Within r²SCAN+U+rVV10, the (111) surface plane of cesium titanium oxide (Cs2Ti2O5) (space group C2/m, #12) is found to have a surface energy of 0.56 J/m².
As5 Ga13 O32 (space group P-1, #2) was studied in r²SCAN+rVV10, where its total magnetic moment per atom equals 0.00 μ_B/atom.